Calculated properties

| Formula | Space group | System | Functional | Remark | Result |
|---|---|---|---|---|---|
| Nb4SiC2P | P-6m2 | As-for-Si substitution, 1 out of 4 | GGA-PBEsol | - | electronic DOS in a window of about ±0.4 eV centered on the Fermi energy 0.338 states/eV per atom |
| HfTiN2 | P63/mmc | neutral Hf vacancy, 32-atom cell | rev-vdW-DF2 | - | electronic DOS in a window of about ±0.4 eV centered on the Fermi energy 0.330 states/eV per atom |
| MgLa2Zn4In3 | C222 | Au-for-In substitution (4-fold site), 1 out of 9 | LDA | - | electronic DOS in a window of about ±0.4 eV centered on the Fermi energy 0.484 states/eV per atom |
| Mg4IrRhGe2 | P-6m2 | - | HSE | doubtful | electronic DOS in a window of about ±0.4 eV centered on the Fermi energy 0.203 states/eV per atom |
| Mn2Fe3Ni5 | P2/m | - | vdW-DF | doubtful: the cells may be in different spin or electronic states, so their differences needn't come from the stated change | electronic DOS in a window of about ±0.4 eV centered on the Fermi energy 1.069 states/eV per atom |
| MgPt2Al | I4/mmm | In substituting for Mg, 1 in 8 | r²SCAN | - | electronic DOS in a window of about ±0.4 eV centered on the Fermi energy 0.311 states/eV per atom |
| NbMo5 | C2/m | W substituting for Nb, 1 in 6 | WC | - | electronic DOS in a window of about ±0.4 eV centered on the Fermi energy 0.584 states/eV per atom |
| Sr3Zn2Al7 | C2/m | - | optPBE-vdW | - | electronic DOS in a window of about ±0.4 eV centered on the Fermi energy 0.371 states/eV per atom |
| Y6Zn5Al | Cmmm | neutral Al antisite on the Y site (next to 1 Al and 7 Zn), 36-atom supercell | HSE12s | - | electronic DOS in a window of about ±0.4 eV centered on the Fermi energy 0.594 states/eV per atom |
| Ti2Ag | I4/mmm | Au-for-Ti substitution, 1 out of 18 | BEEF-vdW | - | electronic DOS in a window of about ±0.4 eV centered on the Fermi energy 0.894 states/eV per atom |
| ordered Ba0.5Sr0.5RuO3 | I-42m | Bi-for-Ru substitution, 1 out of 6 | r2SCAN+D3(BJ) | - | electronic DOS in a window of about ±0.4 eV centered on the Fermi energy 0.252 states/eV per atom; spin polarisation near the Fermi level -64.42 %; total magnetization of the cell 11.04 μB; maximum local spin moment 1.617 μB |
| CeRh2Si2 | I4/mmm | Ir-for-Rh substitution, 1 out of 10 | LDA | - | electronic DOS in a window of about ±0.4 eV centered on the Fermi energy 1.862 states/eV per atom; spin polarisation near the Fermi level 13.51 %; total magnetization of the cell 0.997 μB; maximum local spin moment 0.185 μB |
| Co2AuSi4 | R-3m | - | r²SCAN | - | electronic DOS in a window of about ±0.4 eV centered on the Fermi energy 0.377 states/eV per atom |
| Ti8Sn | I4/mmm | neutral interstitial C atom, 27-atom supercell | r²SCAN | - | electronic DOS in a window of about ±0.4 eV centered on the Fermi energy 1.101 states/eV per atom |
| Hf2PdSi2 | C2/m | Al-for-Si substitution (next to 5 Hf, 3 Pd and 1 Si), 1 out of 12 | BEEF-vdW | - | electronic DOS in a window of about ±0.4 eV centered on the Fermi energy 0.431 states/eV per atom |
| MnInSn | P4/mbm | - | GGA-PBEsol | - | electronic DOS in a window of about ±0.4 eV centered on the Fermi energy 0.681 states/eV per atom; spin polarisation near the Fermi level -27.46 %; maximum local spin moment 2.351 μB |
| Ta2PtAl3 | R-3m | - | HISS | - | electronic DOS in a window of about ±0.4 eV centered on the Fermi energy 0.344 states/eV per atom |
| HfRh2Ga | I4/mmm | neutral Rh vacancy, 32-atom cell | r²SCAN | - | electronic DOS in a window of about ±0.4 eV centered on the Fermi energy 0.336 states/eV per atom |
| Ti3Ir2Si3 | Cmcm | - | r²SCAN | - | electronic DOS in a window of about ±0.4 eV centered on the Fermi energy 0.609 states/eV per atom |
| BaRh6Si4 | P-6m2 | Sn-for-Si substitution (9-fold site), dopant: Sn, 12.5% | r²SCAN | - | electronic DOS in a window of about ±0.4 eV centered on the Fermi energy 0.340 states/eV per atom |
| BaFeCoP2 | I-4m2 | neutral vacant Co site, 25-atom supercell | r²SCAN | - | electronic DOS in a window of about ±0.4 eV centered on the Fermi energy 0.470 states/eV per atom |
| Cd2TaPd9 | P4/mmm | - | HSE | - | electronic DOS in a window of about ±0.4 eV centered on the Fermi energy 0.410 states/eV per atom |
| ScWCr4 | F-43m | neutral Cr vacancy, 24-atom cell | GGA-PBEsol | - | electronic DOS in a window of about ±0.4 eV centered on the Fermi energy 0.839 states/eV per atom |
| La2Ni4AuSb3 | P-4m2 | neutral native Sb interstitial, 30-atom supercell | vdW-DF-C09 | - | electronic DOS in a window of about ±0.4 eV centered on the Fermi energy 0.546 states/eV per atom |
| TiMoAl6 | P4/mmm | - | HSE | - | electronic DOS in a window of about ±0.4 eV centered on the Fermi energy 0.166 states/eV per atom |
| Pd7Cu | Fm-3m | Co-for-Cu substitution, 1 out of 4 | HSE03 | doubtful | electronic DOS in a window of about ±0.4 eV centered on the Fermi energy 0.602 states/eV per atom; total magnetization of the cell 14.29 μB |
| Ta2Se | P4/nmm | Fe-for-Ta substitution (14-fold site), 1 out of 16 | GGA-PBEsol | - | electronic DOS in a window of about ±0.4 eV centered on the Fermi energy 0.634 states/eV per atom; spin polarisation near the Fermi level 2.08 %; total magnetization of the cell 2.857 μB; maximum local spin moment 2.447 μB |
| CaNi5Al7 | C2 | Si substituting for Al (next to 6 Al and 4 Ni), 1 in 14 | r2SCAN+rVV10 | - | electronic DOS in a window of about ±0.4 eV centered on the Fermi energy 0.428 states/eV per atom |
| La2Rh3AuGa4 | P-4m2 | neutral interstitial O atom, 30-atom supercell | optB88-vdW | - | electronic DOS in a window of about ±0.4 eV centered on the Fermi energy 0.641 states/eV per atom |
| MnSn2 | I4/mcm | Be-for-Sn substitution, 1 out of 16 | mBEEF | - | electronic DOS in a window of about ±0.4 eV centered on the Fermi energy 0.578 states/eV per atom; spin polarisation near the Fermi level -31.22 %; total magnetization of the cell 27.76 μB; maximum local spin moment 3.655 μB |
| V2Pd2C | R-3m | neutral interstitial B atom, 35-atom supercell | HSE | - | electronic DOS in a window of about ±0.4 eV centered on the Fermi energy 0.605 states/eV per atom |
| MoVSe2Te2 | P3m1 | - | r²SCAN | - | electronic DOS in a window of about ±0.4 eV centered on the Fermi energy 0.225 states/eV per atom; spin polarisation near the Fermi level 16.83 %; maximum local spin moment 1.135 μB |